At the DFT-HSE06 level, the (100) Na<sub>3</sub>VBr<sub>6</sub> surface (space group C2) (13.4 Å thick film) shows a largest local spin magnetic moment μ<sub>spin</sub> of 1.938 μ_B. At the DFT-HSE06 level, the (10-10) Cr<sub>2</sub>Al surface (space group P-3m1) (3.5 Å thick film) shows a theoretical bandgap energy of 0.00 eV.